Calculations on Mo3Ir5 (space group Amm2) with r²SCAN yield a states at the Fermi level of 0.62 per eV per atom.